MACE-MPA-0 (machine-learned potential) run on PtPdSi2 (No. 26), Bi dopant on a Si site (next to 4 Pd, 2 Pt and 2 Si), 1 in 16 finished: substitution energy = 1.71 eV
r²SCAN run on Ti3Nb2N5 (No. 12), S dopant on a N site (site 3 of 3), 1 in 15 finished: electronic density of states near the Fermi level (within about 0.4 eV) = 0.426 states/eV per atom
optB88-vdW run on ordered In0.2Ga0.8P (No. 8), (010) face, 7.8 Å film finished: ionization potential (IP) = 5.55 eV
rev-vdW-DF2 run on Hf2Sn2S3Se5 (Cm), sheet, 2 layers finished: hole effective mass (harmonic mean over directions) = 0.345 m_e
GGA-PBEsol run on CoNi2Si6 (I4/mmm), (100) surface, 7.6 Å film finished: work function Φ = 4.96 eV
rSCAN run on wolframite nickel(II) tungstate, Ga dopant on a Ni site, 1 in 4 (remark: doubtful: it includes the strain energy of another functional's geometry) finished: substitution energy = -0.97 eV
r²SCAN run on Ag2CO3 (P21/m), (001) surface, 14.8 Å film finished: theoretical direct gap Eg,dir = 1.191 eV
PBE+D3(BJ) run on TaWSSe3 (No. 156), neutral missing Ta atom, 24-atom cell, from the pure elements finished: defect formation energy = 3.77 eV